LAK on r2SCAN geometries predicts that an In atom (neighbours O at 2.09, 2.10, 2.11, 2.23 and 2.38 Å; nearest metal In at 3.33 Å; 7.32 Å from the defect) at an O vacancy holding one H (charge 0; as H on metal; the missing O was bonded to 3 In; nearest metals In at 2.1 Å, In at 2.2 Å, In at 2.3 Å, Ga at 3.0 Å and Zn at 3.4 Å) in amorphous In-Ga-Zn-O (In:Ga:Zn = 4:2:3) (remark: a learned potential made the glass; it may ionize in a larger cell; this form is never the stable one in HSE06) has a s-channel spin population in the atom's projector augmented-wave sphere of 0.003 electrons, an atomic p spin population (PAW sphere) of 0.000 electrons and a d component of the site-projected spin magnetisation (PAW sphere) of 0.000 electrons.
r²SCAN predicts that a Zn atom (neighbours O at 1.91, 1.94, 1.98 and 2.02 Å; nearest metal Zn at 2.94 Å; 4.19 Å from the defect) at an O vacancy (charge +1; the missing O was bonded to 2 Ga and 2 Zn; nearest metals Zn at 1.8 Å, Zn at 1.8 Å, Ga at 2.1 Å, Ga at 2.4 Å and Ga at 3.5 Å) in amorphous Ga-Zn mixed oxide with a molar Ga-to-Zn ratio of 2:1 (remark: a learned potential made the glass; this form is never the stable one in HSE06) has a s-channel spin population in the atom's projector augmented-wave sphere of 0.006 electrons, an atomic p spin population (PAW sphere) of 0.004 electrons and a d component of the site-projected spin magnetisation (PAW sphere) of 0.001 electrons.
r²SCAN gives an H atom (neighbours Zn at 1.64 Å (which has 3 O), Zn at 1.73 Å (4 O); nearest O at 2.68 and 2.73 Å) at an O vacancy with one H 2.2 Å away (charge 0; as H on metal; the missing O was bonded to 4 Zn; the metals nearest to the vacant site are Zn at 1.5 Å, Zn at 2.3 Å, Zn at 2.9 Å, Zn at 3.1 Å and Zn at 3.2 Å) in amorphous In-Ga-Zn-O (In:Ga:Zn = 1:1:4) (remark: a learned potential made the glass; it may ionize in a larger cell; this form is never the stable one in HSE06) a s-channel spin population in the atom's projector augmented-wave sphere of 0.006 electrons.
r²SCAN predicts that an In atom (neighbours O at 2.07, 2.09, 2.09, 2.16 and 2.59 Å; nearest metal Ga at 3.04 Å; 1.97 Å from the defect) at an O vacancy (charge +1; the missing O was bonded to 1 In and 2 Ga; nearest metals Ga at 1.8 Å, In at 2.0 Å, Ga at 2.2 Å, Zn at 3.0 Å and In at 3.2 Å) in amorphous In-Ga-Zn-O (In:Ga:Zn = 2:3:1) (remark: a learned potential made the glass; this form is never the stable one in HSE06) has a s-channel spin population in the atom's projector augmented-wave sphere of 0.026 electrons, an atomic p spin population (PAW sphere) of 0.034 electrons and a d component of the site-projected spin magnetisation (PAW sphere) of 0.016 electrons.
HSE06 on r2SCAN geometries predicts that an In atom (neighbours O at 2.08, 2.12, 2.13, 2.15 and 2.17 Å; nearest metal Zn at 3.02 Å; 4.37 Å from the defect) at an O vacancy with one H 2.4 Å away (charge 0; as H on metal; the missing O was bonded to 2 In and 2 Zn; the metals nearest to the vacant site are In at 1.8 Å, In at 2.0 Å, In at 2.5 Å, Zn at 2.5 Å and Zn at 2.8 Å) in amorphous In-Ga-Zn oxide (In:Ga:Zn = 5:1:6) (remark: a learned potential made the glass; it may ionize in a larger cell; this form is never the stable one in HSE06) has a s-channel spin population in the atom's projector augmented-wave sphere of 0.002 electrons, an atomic p spin population (PAW sphere) of 0.002 electrons and a d component of the site-projected spin magnetisation (PAW sphere) of 0.001 electrons.
HSE06 on r2SCAN geometries gives an In atom (neighbours O at 2.09, 2.10, 2.14, 2.21 and 2.30 Å; nearest metal Ga at 3.13 Å; 2.06 Å from the defect) at an O vacancy (charge +1; the missing O was bonded to 1 In and 2 Ga; nearest metals Ga at 1.6 Å, In at 2.1 Å, Ga at 2.8 Å, In at 3.4 Å and Ga at 3.5 Å) in amorphous In-Ga mixed oxide with a molar In-to-Ga ratio of 1:1 (remark: a learned potential made the glass) a s-channel spin population in the atom's projector augmented-wave sphere of 0.034 electrons, an atomic p spin population (PAW sphere) of 0.031 electrons and a d component of the site-projected spin magnetisation (PAW sphere) of 0.013 electrons.
HSE06 on r2SCAN geometries gives an O atom (neighbours Ga at 1.84 Å (which has 3 O), Zn at 1.88 Å (4 O), In at 2.04 Å (6 O); 3.01 Å from the defect) at an O vacancy holding one H (charge 0; as H on metal; the missing O was bonded to 2 Ga and 1 Zn; nearest metals Zn at 1.7 Å, Ga at 1.9 Å, Ga at 1.9 Å, Ga at 3.1 Å and Zn at 3.3 Å) in amorphous In-Ga-Zn oxide (In:Ga:Zn = 1:2:1) (remark: a learned potential made the glass; it may ionize in a larger cell; this form is never the stable one in HSE06) a s-channel spin population in the atom's projector augmented-wave sphere of 0.009 electrons and an atomic p spin population (PAW sphere) of 0.039 electrons.
HSE06 on r2SCAN geometries gives an O atom (neighbours Ga at 1.86 Å (which has 4 O), Zn at 1.99 Å (3 O), Zn at 2.13 Å (4 O), In at 2.20 Å (5 O); 2.46 Å from the defect) at an O vacancy holding one H (charge 0; as H on metal; the missing O was bonded to 2 In and 2 Zn; nearest metals Zn at 2.0 Å, In at 2.1 Å, In at 2.1 Å, Zn at 3.2 Å and Zn at 3.5 Å) in amorphous In-Ga-Zn-O (In:Ga:Zn = 5:1:3) (remark: a learned potential made the glass; it may ionize in a larger cell; this form is never the stable one in HSE06) a s-channel spin population in the atom's projector augmented-wave sphere of 0.006 electrons and an atomic p spin population (PAW sphere) of 0.040 electrons.
r²SCAN predicts that a Ga atom (neighbours O at 1.83, 1.84, 1.85 and 1.89 Å; nearest metal Ga at 3.03 Å; 5.36 Å from the defect) at an O vacancy holding one H (charge 0; as H on metal; the missing O was bonded to 1 In and 3 Ga; nearest metals Ga at 1.4 Å, Ga at 2.2 Å, In at 2.3 Å, Ga at 2.7 Å and Ga at 3.3 Å) in amorphous In-Ga oxide (In:Ga = 1:2) (remark: a learned potential made the glass; it may ionize in a larger cell; this form is never the stable one in HSE06) has a s-channel spin population in the atom's projector augmented-wave sphere of 0.006 electrons, an atomic p spin population (PAW sphere) of 0.004 electrons and a d component of the site-projected spin magnetisation (PAW sphere) of 0.001 electrons.
r²SCAN predicts that an O atom (neighbours Zn at 1.86 Å (which has 3 O), In at 2.06 Å (5 O), In at 2.22 Å (6 O); 3.01 Å from the defect) at an O vacancy with one H 2.7 Å away (charge 0; as H on metal; the missing O was bonded to 2 In and 1 Zn; the metals nearest to the vacant site are In at 1.7 Å, Zn at 2.1 Å, In at 2.2 Å, In at 3.1 Å and Zn at 3.7 Å) in amorphous In-Zn mixed oxide with a molar In-to-Zn ratio of 1:1 (remark: a learned potential made the glass; this form is never the stable one in HSE06) has a s-channel spin population in the atom's projector augmented-wave sphere of 0.002 electrons and an atomic p spin population (PAW sphere) of 0.030 electrons.
LAK on r2SCAN geometries gives a Ga atom (neighbours O at 1.81, 1.84 and 1.86 Å; nearest metal Ga at 2.84 Å; 1.74 Å from the defect) with the most spin in its sphere at an O vacancy with one H 2.3 Å away (charge 0; as H on metal; the missing O was bonded to 3 Ga; the metals nearest to the vacant site are Ga at 1.6 Å, Ga at 1.7 Å, Ga at 1.9 Å, Zn at 3.2 Å and Ga at 3.3 Å) in amorphous Ga-Zn mixed oxide with a molar Ga-to-Zn ratio of 5:1 (remark: a learned potential made the glass; this form is never the stable one in HSE06) a s-channel spin population in the atom's projector augmented-wave sphere of 0.087 electrons, an atomic p spin population (PAW sphere) of 0.096 electrons and a d component of the site-projected spin magnetisation (PAW sphere) of 0.009 electrons.
LAK on r2SCAN geometries predicts that a Ga atom (neighbours O at 1.88, 1.93 and 1.94 Å; H at 1.54 Å; nearest metal Ga at 2.76 Å; 1.54 Å from the defect) at an O vacancy holding one H (charge 0; as H on metal; the missing O was bonded to 3 Ga; nearest metals Ga at 1.6 Å, Ga at 1.8 Å, Ga at 2.3 Å, Ga at 3.3 Å and Ga at 3.7 Å) in amorphous Ga2O3 (remark: a learned potential made the glass; this form is never the stable one in HSE06) has a s-channel spin population in the atom's projector augmented-wave sphere of -0.006 electrons, an atomic p spin population (PAW sphere) of 0.019 electrons and a d component of the site-projected spin magnetisation (PAW sphere) of 0.012 electrons.
LAK on r2SCAN geometries gives an O atom (neighbours Ga at 1.85 Å (which has 4 O), Ga at 1.96 Å (4 O), Ga at 1.97 Å (4 O); 1.74 Å from the defect) at an O vacancy with one H 3.0 Å away (charge 0; as H on metal; the missing O was bonded to 3 Ga; the metals nearest to the vacant site are Ga at 1.6 Å, Ga at 1.8 Å, Ga at 2.2 Å, Ga at 3.5 Å and Ga at 3.5 Å) in amorphous In-Ga mixed oxide with a molar In-to-Ga ratio of 1:5 (remark: a learned potential made the glass; this form is never the stable one in HSE06) a s-channel spin population in the atom's projector augmented-wave sphere of 0.011 electrons and an atomic p spin population (PAW sphere) of 0.062 electrons.
LAK on r2SCAN geometries gives an In atom (neighbours O at 2.06, 2.12, 2.14, 2.21 and 2.28 Å; nearest metal Ga at 3.01 Å; 2.59 Å from the defect) at an O vacancy holding one H (charge 0; as H on metal; the missing O was bonded to 3 In and 1 Zn; nearest metals Zn at 2.3 Å, In at 2.3 Å, In at 2.3 Å, In at 2.6 Å and In at 3.0 Å) in amorphous In-Ga-Zn-O (In:Ga:Zn = 1:3:6) (remark: a learned potential made the glass; it may ionize in a larger cell; this form is never the stable one in HSE06) a s-channel spin population in the atom's projector augmented-wave sphere of 0.012 electrons, an atomic p spin population (PAW sphere) of 0.002 electrons and a d component of the site-projected spin magnetisation (PAW sphere) of 0.000 electrons.
r²SCAN predicts that a Zn atom (neighbours O at 1.94 and 1.97 Å; H at 1.64 Å; nearest metal Zn at 2.45 Å; 1.45 Å from the defect) at an O vacancy holding one H (charge 0; as H on metal; the missing O was bonded to 1 In and 2 Zn; nearest metals Zn at 1.5 Å, Zn at 2.2 Å, In at 2.3 Å, Ga at 3.0 Å and Zn at 3.4 Å) in amorphous InGaZnO4 of low density (5.53 g/cm³) (remark: a learned potential made the glass; it may ionize in a larger cell; this form is never the stable one in HSE06) has a s-channel spin population in the atom's projector augmented-wave sphere of 0.032 electrons, an atomic p spin population (PAW sphere) of 0.056 electrons and a d component of the site-projected spin magnetisation (PAW sphere) of 0.019 electrons.
r²SCAN predicts that an In atom (neighbours O at 2.00, 2.05, 2.12, 2.13 and 2.56 Å; nearest metal Ga at 3.17 Å; 4.63 Å from the defect) at an O vacancy (charge +1; the missing O was bonded to 3 Ga; nearest metals Ga at 1.8 Å, Ga at 2.1 Å, Ga at 3.0 Å, Zn at 3.1 Å and Ga at 3.5 Å) in amorphous In-Ga-Zn-O (In:Ga:Zn = 1:4:1) (remark: a learned potential made the glass; this form is never the stable one in HSE06) has a s-channel spin population in the atom's projector augmented-wave sphere of 0.007 electrons, an atomic p spin population (PAW sphere) of 0.002 electrons and a d component of the site-projected spin magnetisation (PAW sphere) of 0.000 electrons.
LAK on r2SCAN geometries gives a Zn atom (neighbours O at 1.91, 1.94, 1.98 and 2.00 Å; nearest metal Zn at 2.87 Å; 5.08 Å from the defect) at an O vacancy with one H 2.0 Å away (charge 0; as H on metal; the missing O was bonded to 4 Zn; the metals nearest to the vacant site are Zn at 1.9 Å, Zn at 1.9 Å, Zn at 2.3 Å, Zn at 2.4 Å and Zn at 3.4 Å) in amorphous In-Zn mixed oxide with a molar In-to-Zn ratio of 1:5 (remark: a learned potential made the glass; it may ionize in a larger cell; this form is never the stable one in HSE06) a s-channel spin population in the atom's projector augmented-wave sphere of 0.005 electrons, an atomic p spin population (PAW sphere) of 0.005 electrons and a d component of the site-projected spin magnetisation (PAW sphere) of 0.003 electrons.
LAK on r2SCAN geometries gives a Ga atom (neighbours O at 1.82, 1.82 and 1.95 Å; nearest metal In at 3.05 Å; 1.74 Å from the defect) with the most spin in its sphere at an O vacancy (charge +1; the missing O was bonded to 2 In and 1 Ga; nearest metals Ga at 1.7 Å, In at 2.3 Å, In at 2.4 Å, In at 3.1 Å and Ga at 3.5 Å) in amorphous In-Ga mixed oxide with a molar In-to-Ga ratio of 3:1 (remark: a learned potential made the glass; this form is never the stable one in HSE06) a s-channel spin population in the atom's projector augmented-wave sphere of 0.093 electrons, an atomic p spin population (PAW sphere) of 0.107 electrons and a d component of the site-projected spin magnetisation (PAW sphere) of 0.006 electrons.
HSE06 on r2SCAN geometries gives a Zn atom (neighbours O at 1.99, 2.03, 2.03 and 2.05 Å; H at 2.02 Å; nearest metal Zn at 2.87 Å; 2.02 Å from the defect) at an O vacancy holding one H (charge 0; as H on metal; the missing O was bonded to 1 In, 1 Ga and 2 Zn; nearest metals In at 1.6 Å, Zn at 2.3 Å, Zn at 2.4 Å, Ga at 2.4 Å and Ga at 3.5 Å) in amorphous In-Ga-Zn-O (In:Ga:Zn = 1:1:2) (remark: a learned potential made the glass; this form is never the stable one in HSE06) a s-channel spin population in the atom's projector augmented-wave sphere of 0.004 electrons, an atomic p spin population (PAW sphere) of 0.004 electrons and a d component of the site-projected spin magnetisation (PAW sphere) of 0.005 electrons.
HSE06 on r2SCAN geometries predicts that an H atom (neighbours Zn at 1.65 Å (which has 2 O), Zn at 1.73 Å (3 O); nearest O at 2.56 and 2.79 Å) at an O vacancy holding one H (charge 0; as H on metal; the missing O was bonded to 1 Ga and 2 Zn; nearest metals Zn at 1.6 Å, Ga at 1.9 Å, Zn at 1.9 Å, Zn at 3.1 Å and Zn at 3.5 Å) in amorphous Ga-Zn mixed oxide with a molar Ga-to-Zn ratio of 1:5 (remark: a learned potential made the glass; it may ionize in a larger cell; this form is never the stable one in HSE06) has a s-channel spin population in the atom's projector augmented-wave sphere of 0.032 electrons.
r²SCAN gives an In atom (neighbours O at 2.07, 2.07, 2.16, 2.18 and 2.26 Å; nearest metal Ga at 2.89 Å; 5.34 Å from the defect) at an O vacancy holding one H (charge 0; as H on metal; the missing O was bonded to 2 Ga and 1 Zn; nearest metals Ga at 2.0 Å, Zn at 2.0 Å, Ga at 2.1 Å, Ga at 3.4 Å and Zn at 3.9 Å) in amorphous In-Ga-Zn-O (In:Ga:Zn = 1:3:2) (remark: a learned potential made the glass; this form is never the stable one in HSE06) a s-channel spin population in the atom's projector augmented-wave sphere of 0.003 electrons, an atomic p spin population (PAW sphere) of 0.000 electrons and a d component of the site-projected spin magnetisation (PAW sphere) of 0.000 electrons.
LAK on r2SCAN geometries predicts that an In atom (neighbours O at 2.08, 2.12, 2.13, 2.19 and 2.28 Å; nearest metal In at 3.29 Å; 4.27 Å from the defect) at an O vacancy with one H 2.6 Å away (charge 0; as H on metal; the missing O was bonded to 3 In and 1 Zn; the metals nearest to the vacant site are In at 1.8 Å, Zn at 1.9 Å, In at 2.2 Å, In at 2.7 Å and In at 3.4 Å) in amorphous In-Zn mixed oxide with a molar In-to-Zn ratio of 2:1 (remark: a learned potential made the glass; the structure isn't a minimum in HSE06; it may ionize in a larger cell; this form is never the stable one in HSE06) has a s-channel spin population in the atom's projector augmented-wave sphere of 0.003 electrons, an atomic p spin population (PAW sphere) of 0.001 electrons and a d component of the site-projected spin magnetisation (PAW sphere) of 0.000 electrons.
r²SCAN gives a Ga atom (neighbours O at 1.84, 1.85 and 1.89 Å; nearest metal Zn at 2.94 Å; 1.62 Å from the defect) with the most spin in its sphere at an O vacancy with one H 3.2 Å away (charge 0; as H on metal; the missing O was bonded to 2 Ga and 1 Zn; the metals nearest to the vacant site are Ga at 1.6 Å, Zn at 1.7 Å, Zn at 2.6 Å, Ga at 3.1 Å and Ga at 3.2 Å) in amorphous Ga-Zn mixed oxide with a molar Ga-to-Zn ratio of 1:1 (remark: a learned potential made the glass; this form is never the stable one in HSE06) a s-channel spin population in the atom's projector augmented-wave sphere of 0.102 electrons, an atomic p spin population (PAW sphere) of 0.119 electrons and a d component of the site-projected spin magnetisation (PAW sphere) of 0.006 electrons.
LAK on r2SCAN geometries predicts that an In atom (neighbours O at 2.14, 2.16, 2.20, 2.21, 2.26 and 2.27 Å; nearest metal In at 3.04 Å; 3.78 Å from the defect) at an O vacancy holding one H (charge 0; as H on metal; the missing O was bonded to 3 In; nearest metals In at 2.0 Å, In at 2.1 Å, In at 2.1 Å, Ga at 3.5 Å and In at 3.8 Å) in amorphous In-Ga-Zn-O (In:Ga:Zn = 3:1:1) (remark: a learned potential made the glass; it may ionize in a larger cell; this form is never the stable one in HSE06) has a s-channel spin population in the atom's projector augmented-wave sphere of 0.003 electrons, an atomic p spin population (PAW sphere) of 0.001 electrons and a d component of the site-projected spin magnetisation (PAW sphere) of 0.001 electrons.